Calculated properties

CaV3O6 (P2_1/c)
functional: r2SCAN+U
density: 4.45 g/cm³
energy above competing phases: 2 meV/atom